Simulation summary

## rhombohedral Zr₂PSe₂ (R-3m)
r2SCAN+rVV10 results
density: 5.50 g/cm^3
energy relative to competing phases: 5 meV per atom
cohesive energy (E_coh): 5.75 eV/atom
D(EF): 0.30 per eV per atom